Calculated properties

Crystal & System & Method & Remark & Elastic constant C$_{11}$ [GPa] & Elastic constant C$_{22}$ [GPa] & Elastic constant C$_{33}$ [GPa] & Elastic constant C$_{23}$ [GPa] & Elastic constant C$_{13}$ [GPa] & Elastic constant C$_{12}$ [GPa] \\
\hline
polar orthorhombic (Pca21) Hf0.5Zr0.5O2 with Al on 6.25% of the cation sites and compensating vacancies on 1.56% of the O sites & (001) film at -3% biaxial strain, one quasi-random Hf15Zr15Al2O63 cell, single domain, axis 1 the long one and 3 along the polarization as counted from fluorite & r2SCAN+rVV10 & not checked against measurements & 446 & 414 & 447 & 166 & 137 & 212 \\